Crystal; Space group; Method; Remark; Highest zone-center phonon [cm-1]
MoTaW2; P4/mmm; EAM (force field); without LO-TO splitting; 233